Simulation summary

cubic CaYAgCu [F4̄3m], neutral silver-on-calcium antisite, cell size N_atoms = 32 | DFT-r2SCAN | mean outward displacement of first-shell atoms from the defect site: -0.064 Å | greatest distance moved by any host atom: 0.087 Å
GdSI [Pmmn], sheet, 2 layers | HSEsol | valence band maximum below the vacuum level: 7.2 eV
tetragonal Sc₅CuZn₄ [P4/mmm], (110) surface, film 9.3 angstroms in thickness | DFT-r2SCAN | average nearest-neighbor distance: 2.782 Å | height difference between the highest and lowest nuclei in the film: 7.144 Å | smallest interatomic separation: 2.632 Å
rhombohedral W₇Mo [R3̄m] | vdW-DF3-opt1 | density of states within about 0.4 eV of the Fermi energy: 0.572 states/eV per atom
trigonal BaScP₂O₈ [P3̄m1], silicon replacing phosphorus, 1 out of 6 | DFT-PBEsol | energy of substitution: 1.9 eV
monoclinic Au₈In [C2/m], neutral carbon in an interstitial position, In-rich limit, 27-atom supercell | PET-MAD-S 1.6 (machine-learned potential) | formation energy: 4.3 eV
tetragonal Ru₃PtGeSi₃ [P4mm], (110) surface, film 4.2 angstroms in thickness | DFT-PBEsol (remark: doubtful) | density of states within about 0.2 eV of the Fermi energy: 0.535 states/eV per atom
tetragonal Pb₂SSe [I4₁/amd], (101) surface, film 10.7 angstroms in thickness | DFT-HSE06 | surface energy per unit area: 0.2 J/m²
Ta5W4 [I4/mmm], (110) surface, 20.5 Å film | DFT-r2SCAN | vacuum work function: 4.9 eV
monoclinic LaBS₃ [P2₁/m], (100) surface, film 20.1 angstroms in thickness | DFT-PBEsol | surface energy per unit area: 0.3 J/m²
orthorhombic Ti₄N₃ [Cmmm] | r²SCAN+SOC | density of states within about 0.4 eV of the Fermi energy: 0.480 states/eV per atom
trigonal Mg₃RhAg₂ [P3̄m1], (101̄0) surface, film 3.9 angstroms in thickness | mTASK | density of states within about 0.2 eV of the Fermi energy: 0.325 states/eV per atom
monoclinic PdNiSn₄ [P2₁/c] | HSE03 | calculated band gap Eg: 0.0 eV
Rh, (001) surface, film 9.4 angstroms in thickness | DFT (LDA) | density of states within about 0.2 eV of the Fermi energy: 1.542 states/eV per atom
monoclinic Ba₂LaTaO₆ [C2/m] | DD-RSH-CAM | calculated largest energy gap near the Fermi level: 6.331 eV | calculated highest occupied to lowest unoccupied eigenvalue gap: 6.331 eV
orthorhombic Ag₃In [Pmmn], (100) surface, film 7.1 angstroms in thickness | DFT (LDA) (remark: doubtful: it includes the strain energy of another functional's geometry) | surface energy per unit area: 1.1 J/m²
tetragonal Ag₂ZnSnS₄ [I4̄2m], tantalum replacing silver, 1 out of 10 | DFT-r2SCAN | a: 5.611 Å | length of lattice vector c: 11.91 Å | average distance from the impurity site to the 4 nearest atoms: 2.295 Å | relative change in volume per atom: 2.183 %
HfSi2C3 [Imm2], (100) surface, 8.0 Å film | DFT-HSE06 | surface energy per unit area: 2.1 J/m²
B2 NiAl [Pm3̄m] | DFT-PBEsol | density of states within about 0.4 eV of the Fermi energy: 0.428 states/eV per atom
hexagonal MnFe [P6̄m2], aluminum replacing iron, 1 out of 18 | AM05 (remark: doubtful: it includes the strain energy of another functional's geometry) | energy of substitution: 0.0 eV
hexagonal Cu₅Si [P6̄2m], neutral copper monovacancy (next to 10 Cu and 2 Si), Si-rich limit, 36-atom supercell | PET-MAD-S 1.6 (machine-learned potential) | formation energy: 0.8 eV
Zn5SSe3Te [Cm] | SCAN+rVV10 | calculated largest energy gap near the Fermi level: 0.712 eV | calculated highest occupied to lowest unoccupied eigenvalue gap: 0.712 eV
Mg2GaAl2 [P2/m], (001) surface, 6.9 Å film | DFT (LDA) | calculated band gap Eg: 0.0 eV
rhombohedral AlMgZnSbO₆ [R3] | DFT-HSE06 | me*: 0.33 m0